Simulation summary

Calculations on the reaction H* + H* → H2(g) (recombinative desorption; both atoms leave one Si atom) with both atoms from the first of two neighbouring top atoms that aren't dimerised (SiH-H and SiH-H) on H-passivated Si(001)-(2×1) with −1.5% biaxial in-plane strain (2.29 nm² cell) with rev-vdW-DF2//r2SCAN+rVV10 (remark: r2SCAN+rVV10 missed its lab check on barriers; a higher saddle may lie on the way; includes a rearrangement after desorption) yield an overall barrier (largest rise from any state to a later one, desorption included) of 1.76 eV.

Calculations on out-diffusion of C at the ferromagnetically ordered Co(0001) surface (2.1 C atoms/nm², from its most stable site 2.15 to 4.3 Å deep to that up to 2.15 Å deep) with rev-vdW-DF2 (remark: this method missed its lab check; a lower route may have been missed) yield an overall barrier (without zero-point energy) of 1.83 eV, a zero-point correction to the barrier of -0.03 eV and a rate prefactor (300 °C) of 8.6e+12 s⁻¹.